Calculated properties

r²SCAN+U gives CrCoCsCl6 (F-43m) a mass density of 3.27 g/cm³ and an energy above the lowest-energy combination of other phases of 177 meV per atom. r²SCAN+rVV10 predicts that MoTcBr7 (Amm2) has an average volume per atom of 30.8 Å3/atom. HSEsol predicts that AuCsCl2 (P63/mmc) has a net magnetic moment μ of 0.00 μB/atom. r²SCAN predicts that Ti4P3 (I-43d) has a formation energy per atom of -1.25 eV per atom. r²SCAN gives NiFeTi2 (P4/mmm) an average volume per atom of 13.3 Å3/atom. r²SCAN predicts that La3C14 (C2/m) has a formation energy per atom of -0.19 eV per atom. GGA-PBE predicts that CsReF6 (R-3m) has a formation energy per atom of -2.43 eV per atom. r²SCAN gives BeCoLu (Pnma) a mass density of 9.35 g/cm³, an energy above the lowest-energy combination of other phases of 91 meV per atom, a cohesive energy Ec of 4.40 eV per atom and a N(EF) of 0.74 per eV per atom. r²SCAN gives AlCo2Y2 (Immm) a mass density of 5.60 g/cm³, an energy above the lowest-energy combination of other phases of 5 meV per atom, a cohesive energy Ec of 4.53 eV per atom and a N(EF) of 0.42 per eV per atom. r²SCAN predicts that Mn2GeSi2 (Pcca) has a net magnetic moment μ of 0.00 μB/atom. HSE predicts that Tc2NiO8 (P-3) has a theoretical energy band gap of 4.07 eV. HSE gives K2SnCl6 (P21/c) a theoretical energy band gap of 4.13 eV.